DFT (PBEsol) predicts that the band of the Si-O stretch of OH bonded to Si (mixed with the motion of the slab's own bonds; the 3rd highest in wavenumber of 3 such; one mode per cell) at the reacting site after the step O-H* + HfCl4 → O-HfCl3* + HCl on hydroxylated α-quartz SiO2(10-10) with 7.6 vicinal Si–OH per nm² (in-plane cell area of 1.3 nm²) (remark: not checked against measurements; the product may have lower forms; rough, from few k-points) has an infrared intensity per cell, sum of the two in-plane polarizations of 310 km/mol. r2SCAN+rVV10 gives the band of the rock of CH3 bonded to Si (the 3rd highest in wavenumber of 3 such; one mode per cell) at the reacting site after the step Ge-H* + SiMe3(NMe2) → Ge-SiMe3* + HNMe2 on Ge(100)-(2×1), with one H on each dimer atom (1.3 nm² cell) (remark: not checked against measurements; the product may have lower forms) an IR intensity per cell with the field normal to the surface of 0.0 km/mol. DFT (PBEsol) predicts that the band of the scissor of NH2 bonded to Hf and Si (mixed with the scissor of NH2 bonded to Hf; 3 modes per cell) at the reacting site after the step N-HfCl2(NH2)* + NH3 → N-HfCl(NH2)2* + HCl (earlier: HfCl4 binds at N-H and loses Cl as HCl, then NH3 replaces the grafted group's Cl with NH2, releasing HCl) on β-Si3N4(0001) with NH2 and NH coverages of 6.0 and 6.0 nm⁻² (in-plane cell area of 1.5 nm²) (remark: not checked against measurements; the product may have lower forms) has an IR intensity per cell with the field normal to the surface of 26 km/mol. DFT (PBEsol) predicts that the band of the rock of CH3 bonded to C (mixed with the C-C stretch of CH3 bonded to C; the highest in wavenumber of 3 such; one mode per cell) at the reacting site before the step O-H* + O-SiH2(NHtBu)* → (O)2SiH2* + tBuNH2 (earlier: SiH2(NHtBu)2 binds at O-H and loses NHtBu as tBuNH2) on amorphous InGaZnO4 slab bearing 6.9 OH per square nanometer of surface (in-plane cell area of 1.2 nm²) (remark: not checked against measurements; one small patch, and a learned potential made the glass; rough, from few k-points) has an infrared intensity per cell, sum of the two in-plane polarizations of 25 km/mol. r2SCAN+rVV10 predicts that the band of the Si-H stretch of SiH bonded to three Si (one mode per cell) at the reacting site after the step SiH2Cl2(g) → SiH2Cl* + Cl* (at two neighbouring top atoms (bare Si and bare Si)) on H-terminated Si(111) (apart from the reaction site) (in-plane cell area of 1.2 nm²) (remark: not checked against measurements; the product may have lower forms) has an IR intensity per cell with the field normal to the surface of 5.9 km/mol. r2SCAN+rVV10 gives the band of the antisymmetric C-H stretch of CH3 bonded to In (4 modes per cell) at the reacting site after the step InMe3 → InMe2* + Me* on bare Ru(0001) (1.0 nm² cell) (remark: not checked against measurements; the product may have lower forms) an IR intensity per cell with the field normal to the surface of 9.7 km/mol. r2SCAN+rVV10 predicts that the band of the antisymmetric Hf-O stretch of O bonded to three Hf and Mo (mixed with the Hf-O stretch of O bonded to Hf and Mo; Mo-O stretch of O bonded to three Hf and Mo; one mode per cell) at the reacting site after the step O-H* + MoO2Cl2 → O-MoO2Cl* + HCl on OH-covered monoclinic HfO2(-111) (2.3 terminal OH nm⁻², 2.3 bridging OH nm⁻²) (in-plane cell area of 1.3 nm²) (remark: not checked against measurements; the product may have lower forms; less sure, as it couples to atoms that were held) has an IR intensity per cell with the field normal to the surface of 0.4 km/mol. DFT (PBEsol) gives the band of the antisymmetric Al-O stretch of O bonded to three Al and Hf (mixed with the motion of the slab's own bonds; one mode per cell) at the reacting site after the step O-H* + HfCl4 → O-HfCl3* + HCl on amorphous Al2O3 slab bearing 7.2 OH per square nanometer of surface (in-plane cell area of 1.1 nm²) (remark: not checked against measurements; one small patch, and a learned potential made the glass; other bonds also changed, which the equation doesn't show; the product may have lower forms) an IR intensity per cell with the field normal to the surface of 2.4 km/mol. rev-vdW-DF2 predicts that the band of the skeletal bend at C bonded to three C and Ru (the 2nd highest in wavenumber of 4 such; one mode per cell) at the reacting site after the step Ru(EtCp)2 → C14H17Ru* + H* (Ru(EtCp)2 dissociates at a C-H bond of an ethyl's CH3) on Ir(111), with a quarter layer of O in fcc hollows (2×2) (1.0 nm² cell) (remark: not checked against measurements; the product may have lower forms) has an IR intensity per cell with the field normal to the surface of 0.0 km/mol. rev-vdW-DF2 predicts that the band of the rock of CH3 bonded to N (the 3rd highest in wavenumber of 4 such; one mode per cell) at the reacting site before the step NMe2* → NMe* + CH3* (earlier: NMe2 is adsorbed alone) on bare molybdenum (110) substrate (in-plane cell area of 1.1 nm²) (remark: not checked against measurements) has an IR intensity per cell with the field normal to the surface of 0.0 km/mol. r2SCAN+rVV10 gives the band of the O-H stretch of hydrogen-bonded OH bonded to Ti (the lower in wavenumber of 2 such; 2 modes per cell) on anatase TiO2(001) covered with terminal (on-top) OH at 4.7 per nm² (in-plane cell area of 1.3 nm²) (remark: not checked against measurements; the real surface's full reconstruction is left out) an IR intensity per cell with the field normal to the surface of 31 km/mol.